Calculated properties

We ran LDA on monoclinic Cu2InAlO4 in C2/m, No. 12 (uniaxially strained by +0.8% along [010]) (remark: doubtful) and found that its hole effective mass (harmonic mean over directions) is 2.734 mₑ.

We ran MACE-MPA-0 (machine-learned potential) on orthorhombic Na9Ga4 in Cmcm, No. 63 (ε_biax = +3% in the (001) plane, all other strains zero) and found that its ΔE vs. the undeformed cell is 5.610 meV atom⁻¹ and its mean biaxial stress (tension positive) is 1.024 GPa.

We ran RPBE on Lu2AuAlSe5 in P3m1 (at 0.5 GPa) and found that its mean density of states in a window of roughly ±0.2 eV centred on E_F is 0.152 states/eV per atom.

We ran PET-OMat-S (machine-learned potential) on InAlO3 in P63/mmc and found that its volume is 11 Å³ per atom.

We ran GGA-PBEsol on orthorhombic Ba2Sn3 in Immm, No. 71 (ε_biax = -0.8% in the (010) plane) and found that its maximum first-shell Ba–neighbour separation r_max is 4.261 Å and its lattice strain Δd/d_0 of the (010) planes is 0.687 %.

When trigonal MgHgZn2O4 in P3m1, No. 156 (under +6.75% shear between [0001] and [1-100]) is calculated with LDA, the ΔE vs. the undeformed cell is 1.808 meV atom⁻¹ and the σ_shear is 1.409 GPa.

When Li2Cu4BiAsO8 in P4mm is calculated with SevenNet-0 (machine-learned potential), the elastic stiffness c44 is 21.49 GPa and the Poisson's ratio (Voigt–Reuss–Hill average) is 0.364.

We ran GGA-PBE on Ba2Ta2O7 in Fd-3m (on the lattice of Sr2Ta2O7) and found that its hole effective mass (harmonic mean over directions) is 1.044 mₑ.

When NiCu7 in Fm-3m (+1% biaxial strain in the (001) plane) is calculated with GFN1-xTB (tight binding), the volume is 14 Å³ per atom.

We ran GGA-PBEsol on tetragonal In2TaNb3Ge4Sb2 in I4mm, No. 107 and found that its mean density of states in a window of roughly ±0.4 eV centred on E_F is 0.532 states/eV per atom.

When YSc2N3 in Cmcm (-2.25% uniaxial strain along [010], other dimensions held) is calculated with PET-OMat-S (machine-learned potential) (remark: without LO-TO splitting), the maximum zone-center phonon frequency (no LO-TO splitting) is 617 cm^-1.

We ran GGA-PBEsol on CoSbS in P213 (-1.6% biaxial strain in the (001) plane) and found that its lowest Γ-point phonon frequency excluding acoustic modes (imaginary reported as negative) is 115.4 cm^-1.

When Pb3Hg3Se2Te4 in P3m1 is calculated with PET-MAD-S 1.6 (machine-learned potential), the volume is 39 Å³ per atom.

When SiGe in P3m1 is calculated with GFN1-xTB (tight binding), the elastic stiffness c33 is 153.1 GPa, the elastic stiffness c44 is 29.43 GPa, the Poisson's ratio (Voigt–Reuss–Hill average) is 0.289, the Vickers hardness (empirical model) is 5.707 GPa, the isotropic aggregate V_P is 5.935 km s⁻¹ and the shear sound speed (polycrystalline) is 3.231 km s⁻¹.

When tetragonal Cd4Sn3Pb in I-42m, No. 121 is calculated with MACE-MPA-0 (machine-learned potential) (remark: without LO-TO splitting), the maximum zone-center phonon frequency (no LO-TO splitting) is 125 cm^-1.

When ZrSi2O6 in C222 (-1.5% biaxial strain in the (100) plane) is calculated with GGA-PBEsol, the m_e* is 0.58 mₑ.